Compound  Symmetry  Case  Theory  Remark  Result
monoclinic CHfNTi  C2/m  1 + 1 superlattice  PBE  -  density of states within about 0.4 eV of the Fermi energy 0.304 states/eV per atom
monoclinic niobium diantimonide  C2/m  -  r2SCAN+rVV10  -  density of states within about 0.4 eV of the Fermi energy 0.203 states/eV per atom
trigonal Ni7Si2Sn2  P3m1  4 + 4 superlattice  PBE  -  density of states within about 0.4 eV of the Fermi energy 0.575 states/eV per atom
trigonal BiGaInP  P3m1  -  PW91  -  density of states within about 0.4 eV of the Fermi energy 0.311 states/eV per atom
HfZrCN  P3m1  -  PBEsol  -  density of states within about 0.4 eV of the Fermi energy 0.321 states/eV per atom
orthorhombic ordered Hf0.5Ti0.5GeSi  F222  1 + 1 superlattice  LAK  -  density of states within about 0.4 eV of the Fermi energy 0.316 states/eV per atom
CoPdNi2Ge2Si2  Pmm2  2 + 2 superlattice  PBEsol  -  density of states within about 0.4 eV of the Fermi energy 0.283 states/eV per atom
Sn2Ge2S4Se3Te  P3m1  4 + 4 superlattice  LDA  -  density of states within about 0.4 eV of the Fermi energy 0.252 states/eV per atom
tetragonal CHf4N  I-4m2  -  AM05  -  density of states within about 0.4 eV of the Fermi energy 0.445 states/eV per atom
BaSrTiRuO6  P4mm  1 + 1 superlattice  TPSS  doubtful  density of states within about 0.4 eV of the Fermi energy 0.327 states/eV per atom; maximum atom-resolved spin moment 0.574 Bohr magnetons